Simulation summary

Crystal & Space group & System & Functional & Remark & Result & experiment \\
\hline
Zn₃S₂Se & Cc & uniaxially strained by -1.6% along [100] & DFT (LDA) & - & d_max from Zn to its first coordination shell 2.395 Å; average Poisson strain 0.497 % & - \\
NaSbTe₂ & R3̄m & uniaxially strained by +2.4% along [0001] & DFT-PBEsol & - & average Poisson strain -0.581 % & - \\
Ga₃InP₄ & P3m1 & - & PET-OMat-S (machine-learned potential) & - & Hill shear modulus 41.53 GPa; Young's modulus (Voigt–Reuss–Hill average) 103.8 GPa; elastic stiffness coefficient c11 125.7 GPa; elastic stiffness coefficient c12 44.98 GPa; elastic stiffness coefficient c13 31.22 GPa; elastic stiffness coefficient c33 157.1 GPa & - \\
L12 AgPt₃ & Pm3̄m & - & DFT-PBE & doubtful & average vF 4.058 10⁵ m/s & - \\
HfSn₂GeN₄ & Cm & uniaxially strained by +1.5% along [100] & HSE06@PBE & - & calculated smallest direct gap 2.336 eV & - \\
M'-lutetium tantalate & - & uniaxially strained by +1% along [010] & DFT-r2SCAN & - & calculated band gap 4.6 eV & - \\
Ir₂PdRuGe₄ & Pm & - & SevenNet-0 (machine-learned potential) & doubtful: it relaxed to a cell whose proportions differ from the given one's by over 8% & E_f -0.4 eV atom⁻¹ & - \\
lanthanum ferrite & P3̄m1 & - & DFT-PBEsol & - & crystallographic density Dx 6.275 g/cm^3; mean nearest-neighbour distance 2.172 Å; lattice parameter a 3.690 Å; c-axis lattice parameter 10.89 Å; mean bond length between the Fe site and its 4 nearest neighbours 2.099 Å & LaFeO3 (orthorhombic, Pnma): density = 6.63 g/cm³ \\
W₂TaN₃ & P6̄m2 & +2% (0001) biaxial strain & r2SCAN+rVV10 & - & electronic density of states near the Fermi level (within about 0.2 eV) 0.403 states/eV per atom; strain energy per atom 16.64 meV atom⁻¹; mean in-plane stress σ∥ (positive = tensile) 12.96 GPa & - \\
ZrVS₂Se₂ & - & sheet & WC & doubtful & workfunction 5.4 eV & - \\
Zn₃GeO₄ & Cm & at 3 GPa & rev-vdW-DF2 & - & crystallographic density Dx 5.699 g/cm^3; mean nearest-neighbour distance 1.974 Å; Zn-site bond distance averaged over the first neighbor shell 2.202 Å & - \\
cobalt chloride & - & sheet & LAK & - & ionization potential (IP) 7.1 eV & - \\
AlIrRuTi & P4mm & uniaxially strained by +3% along [001] & DFT-PBE & - & atomic volume 14 Å3/atom & - \\
PtNi3Ge4 & Pm & - & r2SCAN+rVV10 & - & calculated band gap 0.0 eV & - \\
K₃SbO₄ & I4̄3m & - & DFT-PBEsol & - & conduction-band effective mass 0.47 m_0 & - \\
Zn₅Fe₅CdCa & P3m1 & - & MACE-MPA-0 (machine-learned potential) & - & B0 76 GPa & - \\
rubidium hexafluoroarsenate & R3̄ & - & DFT-PBEsol & doubtful: two programs disagree under PBEsol & directionally averaged hole effective mass (harmonic mean) 6.651 m_0 & - \\
Zn₂SSe & P6₃mc & - & DFT-PBE & - & atomic volume 22 Å3/atom & - \\
Ga₄ZnMgO₈ & F4̄3m & - & DFT-PBE & - & calculated band gap 2.6 eV & Zn0.5Mg0.5Ga2O4 (alloy, spinel, Fd-3m): optical gap = 4.75 eV (single crystal, pseudo-direct, optical absorption) \\
GaAl3As2Sb2 & P3m1 & - & DFT-r2SCAN & - & E_f -0.4 eV atom⁻¹ & - \\
lead iron tantalate & P4/mmm & +1.6% (001) biaxial strain & DFT-PBEsol & not the ground state & atomic volume 13 Å3/atom & - \\
Ge₄SSeTe₂ & C2/m & - & MACE-MPA-0 (machine-learned potential) & - & atomic volume 24 Å3/atom & - \\
CdPO₃ & R3 & uniaxially strained by +2.4% along [0001] & DFT-PBEsol & - & atomic volume 17 Å3/atom & - \\
FeTiLa₂O₆ & P4/mmm & - & SevenNet-0 (machine-learned potential) & without LO-TO splitting & ω_max(Γ) 640 cm-1 & - \\
β-silicon carbide & - & uniaxial [110] strain of +1.5%, laterally clamped & GFN1-xTB (tight binding) & - & directionally averaged hole effective mass (harmonic mean) 0.722 m_0; strain energy per atom 3.196 meV atom⁻¹; σ_uniaxial (tensile > 0) 5.985 GPa & unstrained SiC (3C, F-43m): hole mass = 0.45 m_e \\
SnCsI₂Br & P4/mmm & P4/mmm ordering & DFT-PBE & - & atomic volume 47 Å3/atom & - \\
Fe₃Co₃LiGe₄ & R3m & - & DFT-PBE & - & magnetic moment per atom 0.5 μB/atom & - \\
2H-copper indium oxide & P6₃/mmc & -2.4% (0001) biaxial strain & DFT-PBEsol & doubtful & shortest bond length from O to its first coordination sphere 1.841 Å; d_max from O to its first coordination shell 1.841 Å & - \\
Pb3HfTi2Se9 & Cmmm & - & DFT-r2SCAN & doubtful: the gap is so narrow that the bands may be crossed or inverted & calculated smallest direct gap 0.300 eV & - \\
SnRuSr₂O₆ & P4/mcc & - & MACE-MPA-0 (machine-learned potential) & - & E_f -2.1 eV atom⁻¹ & - \\
BiSbSeTe₂ & - & sheet, -3% uniaxial strain along the shortest lattice vector & DFT-PBEsol & - & ionization potential (IP) 5.0 eV & - \\
InAl5N6 & P3m1 & -0.8% biaxial strain in the (0001) plane & PET-OMAD-S (machine-learned potential) & - & atomic volume 11 Å3/atom & - \\